Computed values

Calculations on the Cu<sub>Cr</sub><sup>0</sup> defect in breathing pyrochlore CuGaCr<sub>4</sub>S<sub>8</sub> (28-atom cell) with PBEsol+DMFT (remark: not the ground state) yield a largest lasting moment of a d shell in the paramagnet of 3.073 μB and a largest instantaneous moment of a d shell of 3.294 μB.
Calculations on NbCo2Te3 in P21/m with rVV10 yield a lowest optical phonon at the zone centre (negative if imaginary) of 49.29 cm⁻¹.
With DFT (r2SCAN), we obtain for a (001) slab of NbAu<sub>2</sub> in Cmcm, orthorhombic (4.8 Å film) a surface energy of 1.0 J/m².
Calculations on LuNbO<sub>4</sub> (lutetium niobate) in I4<sub>1</sub>/amd, tetragonal with DFT-PBEsol (remark: doubtful: two programs disagree under PBEsol) yield a formation energy of -3.1 eV per atom.
Calculations on the Ge<sub>Co</sub> defect in D019 MoCo<sub>3</sub> (1 in 18) with DFT (r2SCAN) (remark: doubtful) yield a density of states within about 0.4 eV of the Fermi level of 0.757 states/eV per atom, a spin polarisation near the Fermi level of 9.88 %, a net spin moment of the cell of 9.245 μB and a largest spin moment on one atom of 1.082 μB.
Calculations on NaAg<sub>3</sub>ZrSeS<sub>3</sub> in R3m, rhombohedral with DFT-PBEsol yield a mean electronic relative permittivity of 5.586 and a long-wavelength refractive index (mean over directions) of 2.363.
With r²SCAN+SOC, we obtain for the In<sub>Ga</sub> defect in LaPd<sub>2</sub>Ga in R-3m, rhombohedral (1 in 8) (remark: doubtful: it includes the strain energy of another functional's geometry) a substitution energy of 0.3 eV.
Calculations on the (001) surface of Ta2WO6 in P42/mnm (12.7 Å film) with hybrid DFT (HSE06) (remark: doubtful: it includes the strain energy of another functional's geometry) yield a surface energy of 2.0 J/m².
With DFT-PBEsol, we obtain for a neutral Ni vacancy in Zr4NiSn in P4/mcc (24-atom cell, from the pure elements) a formation energy of 2.1 eV.
Calculations on the Al<sub>Fe</sub> defect in Cu<sub>3</sub>FeSe<sub>4</sub> in P-43m, cubic (1 in 4) with PBEsol+DMFT yield a largest lasting moment of a d shell in the paramagnet of 2.217 μB and a largest instantaneous moment of a d shell of 2.607 μB.
With hybrid DFT (HSE06), we obtain for the (110) surface of ScRhCuAl in F-43m (6.5 Å film) a computed band gap of 0.0 eV.
With DFT (r2SCAN), we obtain for the Bi<sub>Sb</sub> defect (10-fold site) in Au<sub>7</sub>Sb<sub>3</sub> in C2/m, monoclinic (8.33% Bi) a density of states within about 0.4 eV of the Fermi level of 0.345 states/eV per atom.
Calculations on a neutral Rb-on-K antisite in RbK2H2F in I4/mmm (30-atom cell) with MN12-SX yield a computed widest gap near the Fermi level of 4.096 eV and a computed gap between filled and empty levels of 4.096 eV.
With r²SCAN+rVV10, we obtain for the Zr<sub>Pd</sub><sup>0</sup> defect in ZrCo<sub>4</sub>Pd in F-43m, cubic (24-atom cell) a density of states within about 0.4 eV of the Fermi level of 0.808 states/eV per atom, a spin polarisation near the Fermi level of -48.73 %, a net spin moment of the cell of 21.87 μB and a largest spin moment on one atom of 1.679 μB.
Calculations on the V<sub>In</sub><sup>0</sup> defect in ZrPtIn in F-43m, cubic (24-atom cell) with hybrid DFT (HSE06) yield a density of states within about 0.4 eV of the Fermi level of 1.000 states/eV per atom.
With DFT-PBEsol, we obtain for the H<sub>N</sub> defect in hexagonal tricobalt nitride (1 in 6) a substitution energy of 0.4 eV.
With DFT (r2SCAN), we obtain for Mo<sub>2</sub>CoRh<sub>3</sub>Cu<sub>2</sub> in C222, orthorhombic a transverse speed of sound in a polycrystal of 3.099 km/s and an elastic Debye temperature of 437.9 K.
With GAM, we obtain for a (10-10) slab of SrCa<sub>2</sub>Te<sub>3</sub> in P-3m1, trigonal (11.8 Å film) (remark: doubtful: it includes the strain energy of another functional's geometry) a surface energy of 0.8 J/m².
With PET-MAD-S 1.6 (machine-learned potential), we obtain for a (100) slab of TiBi<sub>2</sub> in Fddd, orthorhombic (7.2 Å film) a surface energy of 0.8 J/m².
With PET-OMAD-S (machine-learned potential), we obtain for the Al<sub>Ag</sub><sup>0</sup> defect in RuPtAgAl in F-43m, cubic (32-atom cell, from the pure elements) a formation energy of -3.4 eV.
With DFT-PBEsol, we obtain for Nb<sub>4</sub>CuGaC<sub>2</sub> in P-6m2, hexagonal a density of states within about 0.2 eV of the Fermi level of 0.425 states/eV per atom, a shear modulus (Hill average) of 102.6 GPa, a Young's modulus (Hill average) of 261.9 GPa, an elastic constant C11 of 338.9 GPa, an elastic constant C12 of 131.0 GPa and an elastic constant C13 of 133.0 GPa.
With MACE-MPA-0 (machine-learned potential), we obtain for Pd<sub>3</sub>AuSn in C2/c, monoclinic a formation energy of -0.4 eV per atom.
Calculations on the Pb<sub>V</sub> defect in C15 TaV<sub>2</sub> (1 in 16) with DFT (r2SCAN) yield a density of states within about 0.4 eV of the Fermi level of 0.857 states/eV per atom.
Calculations on ordered WTe<sub>1.75</sub>S<sub>0.25</sub> in Pm, monoclinic with r²SCAN+D3(BJ) yield a volume of 25 Å³ per atom.